First-principles data

Q: What does DFT (PBE) give for Zr substituting for Ti in CuTi2S4 [I41/amd] (1 in 8) (remark: doubtful: it includes the strain energy of another functional's geometry)?
A: The substitution energy E_sub is -0.51 eV.

Task: estimate the DFT (PBEsol) result for the Ge_{Ga} defect (site 2 of 4) in Ga2InN3 [No. 156] (1 of 12 replaced) (remark: doubtful).
Answer: substitution energy E_sub 1.36 eV